First-principles data

Q: What does rev-vdW-DF2 give for the reaction Ru(cymene)(tmm)* → Ru(cymene)* + tmm* on Ru(0001) precovered with 5.0 H per nm² (1.59 nm² cell, cymene: p-cymene, tmm: trimethylenemethane) (remark: the search may have missed a lower arrangement of the layer; DFT didn't follow the whole path)?
A: The Ru-C separation at the saddle point for the dissociating bond is 2.16 Å, the magnitude of the imaginary frequency at the transition state in the rigid-slab approximation is 235 cm^-1, the q_ads(TS), net Bader charge is 0.12 e and the zero-point energy contribution to the forward activation barrier is -0.14 eV.